DFT results

According to r²SCAN+rVV10, BaCa3Ni2 (space group C2/m) has a magnetic moment of 0.03 Bohr magnetons per atom.